linear response in r2SCAN run on Be4 Cu3 Rh1 in Im-3m, spin-orbit: if heavy finished: electron-phonon mass enhancement parameter λ = 0.58